DFT results

CsMg4As3 (P4/mmm) by r2SCAN+rVV10 -> volumetric mass density 3.56 g/cm^3, formation energy ΔEcp relative to the most competing phases -16 meV per atom, cohesive energy 2.98 eV/atom
rubidium chromium oxide (Rb2CrO3) (C2/c), double counting: following, kelvin: 600 by PBEsol+DMFT at 600 K, paramagnetic -> paramagnetic DFT+DMFT gap 1.1 eV, maximum persistent local moment μ_loc (one Cartesian component, paramagnetic DMFT) 2.0 μB, maximum DMFT instantaneous local moment √⟨m_z²⟩ 2.32 μB
Sr3Sc2O5Cl2 (I4/mmm) by HSE06 -> computed min. direct gap 6.09 eV, volumetric mass density 4.18 g/cm^3, formation energy ΔEcp relative to the most competing phases 0 meV per atom
Ti3Mo (Fm-3m) by PBE -> volumetric mass density 6.00 g/cm^3, formation energy ΔEcp relative to the most competing phases 51 meV per atom, cohesive energy 5.53 eV/atom, Fermi-level density of states 1.76 per eV per atom
zinc vanadium nitride (Zn2VN3) (Cmc21) by the RPA on formation and cohesion (on PBEsol's orbitals) -> formation energy E_f at the RPA level -0.39 eV/atom, RPA atomization energy per atom 3.99 eV/atom
TlSbO3 (P-31c) by r2SCAN -> volumetric mass density 6.79 g/cm^3, formation energy ΔEcp relative to the most competing phases -101 meV per atom, cohesive energy 4.03 eV/atom
neodymium rhodium thallium boride (NdRh6TlB2) (Fm-3m) by r2SCAN (remark: 4f moments left out; the magnetic order is undecided) -> net magnetic moment μ 0.12 μB per atom
Li-Ni-Al compound LiNiAl2 (Cmcm) by r2SCAN -> volumetric mass density 3.38 g/cm^3, formation energy ΔEcp relative to the most competing phases 174 meV per atom, cohesive energy 3.66 eV/atom, Fermi-level density of states 0.35 per eV per atom
actinium tin nitride (AcSnN) (C2/m) by r2SCAN+rVV10 -> frequency of the softest optical mode at the Brillouin-zone center -399 cm⁻¹, highest zone-centre vibrational wavenumber excluding the longitudinal-optical (LO) shift 718 cm⁻¹
sodium technetium oxide (Na2TcO3) (C2/m) by r2SCAN+rVV10 -> net magnetic moment μ 0.00 μB per atom
lead uranium oxide (Pb3UO6) (P21/c) by r2SCAN+rVV10 -> net magnetic moment μ 0.00 μB per atom
Na-Ag-Bi compound Na5AgBi2 (I-42d) by r2SCAN+rVV10 -> E_form -0.38 eV/atom
thallium yttrium selenide (TlYSe2) (R-3m) by r2SCANh -> computed electronic band gap 2.00 eV
YbCO (C2/m) by r2SCAN+rVV10 (remark: the magnetic order is undecided) -> net magnetic moment μ 0.33 μB per atom
potassium bismuth iron oxide (KBi2FeO6) (R3) by HSE06 -> maximum local moment m_max 4.02 μB, μ0M 0.00 T, energy advantage of parallel spin alignment over the best alternative arrangement -57 meV per magnetic atom
sodium calcium uranium phosphide (Na13Ca2U2P3) (R-3m), compare: mixture by PBEsol -> V0 (PBEsol) 33.35 Å³ per atom, PBEsol formation enthalpy ΔHf at 0 K -0.288 eV/atom, maximum local magnetic moment (PBEsol) 1.50 μB